Computed values

formula  system  method  remark  ¹⁷O quadrupolar coupling constant C_Q [MHz]  quadrupolar asymmetry parameter η_Q
low-density non-crystalline InGaZnO4 (mass density 4.75 g/cm³)  O atom (bonded to 1 In, 1 Ga and 1 Zn; 2.73 Å from the defect) at an O vacancy (charge +2; the missing O was bonded to 2 In, 1 Ga and 1 Zn; nearest metals Ga at 2.1 Å, In at 2.2 Å, In at 2.7 Å, Zn at 2.9 Å and Ga at 3.1 Å)  r²SCAN  such values missed their lab check; a learned potential made the glass; includes a lasting rearrangement of the glass  5.20  0.15